silicon jump from O to O past the Sn-substituted Si⁴⁺ site in model D of the Si(110)–SiO2 interface (Si–O–Si bond angles 158° and 135° around site 28) by PET-MAD (a learned potential) => formation energy E_f relative to the atom in bulk crystalline Si 2.87 eV, energy change ΔE of the diffusion jump -1.27 eV
B migration along the O–Si⁴⁺–O path at a thick Si(001)/SiO2 interface under +4.0% strain (model F, around site 3, Si–O–Si angles 122° and 130°) by r2SCAN (CP2K, on a learned potential's structure) => formation energy E_f relative to the atom in bulk crystalline Si 3.29 eV, energy change ΔE of the diffusion jump -1.67 eV
Si(0)-Si(+3)-O diffusion step of Sb at the (111)-oriented Si/SiO2 interface (structural model A, entry no. 30, 2.39 Å Si-Si bond, 136° Si-O-Si angle) by HSE06 (VASP, on relaxed structures) => formation energy E_f relative to the atom in bulk crystalline Si 1.71 eV, energy change ΔE of the diffusion jump 1.46 eV
P diffusion step at the (001) Si/SiO2 boundary (structure B, path Si³⁺→O→Ge-substituted Si³⁺ site, across #6, Si-O-Si = 137°) by r2SCAN (VASP, relaxed, arrangements: 3) => formation energy E_f relative to the atom in bulk crystalline Si 3.89 eV, energy change ΔE of the diffusion jump -0.207 eV
Si migration along the Si⁰-Si³⁺-O path at the Si(001)/SiO2 interface (model A, entry 2, Si-Si bond length 2.33 Å, Si-O-Si bond angle 124°) by PET-MAD (a learned potential) => formation energy E_f relative to the atom in bulk crystalline Si 3.60 eV, migration barrier Em 1.20 eV
Pb hopping along Si⁰-Pb(for Si²⁺)-O at a rough Si(001)/SiO2 interface (entry 7: Si-Si 2.40 Å, Si-O-Si 132°) by PET-MAD (a learned potential) => formation energy E_f relative to the atom in bulk crystalline Si -0.482 eV, energy change ΔE of the diffusion jump -0.000244 eV
Si hopping along O-Si⁴⁺-NH(for O) at a Si(001)/SiO2 interface, model A (around 19: Si-O-Si 144° and 155°) by r2SCAN (VASP, relaxed) => formation energy E_f relative to the atom in bulk crystalline Si 2.77 eV, energy change ΔE of the diffusion jump 0.754 eV
Pt diffusion step along Si⁰–Si²⁺–O for entry 15 of Si(001)–SiO2 interface model A (Si–Si separation of 2.34 Å, Si–O–Si angle of 138 degrees) by PET-MAD (a learned potential) => formation energy E_f relative to the atom in bulk crystalline Si 0.438 eV, migration barrier Em 4.54 eV